Computed values

Na2Ba6BiSbO12 (R-3)
functional: HSE06+D3(BJ)
remark: doubtful: it includes the strain energy of another functional's geometry
energy of mixing ΔE_mix (reference states: NaBa₃BiO₆ and NaBa₃SbO₆, both in space group R3̄c): 0.859 meV per atom